Simulation summary

At the r2SCAN meta-GGA level, monoclinic CsTlCu2Br2Cl2 in C2 (remark: doubtful) shows an electron effective mass m* of 3.36 m₀. According to HSE06 hybrid DFT, MgHgS2 in R-3m (remark: doubtful) has an electron effective mass m* of 0.42 m₀.